Simulation summary

Within r²SCAN, Mg2IrH4 (space group I4/mmm, tetragonal) is found to have a mean atomic volume of 9.9 A^3/atom.
ZnSb2 (space group I41/amd) was studied in r2SCAN+rVV10, where its mean atomic volume equals 29.9 A^3/atom.